Y2C2HCl [C2/m] by r2SCAN+rVV10 => cell volume per atom 16 Å3/atom
Rb2Na2BaSb2 [R-3m] by r2SCAN+rVV10 => cell volume per atom 37 Å3/atom
CsHBr4 [Cm] by r2SCAN => cell volume per atom 34 Å3/atom
KPd3Bi2 [P6/mmm] by r2SCAN => cell volume per atom 24 Å3/atom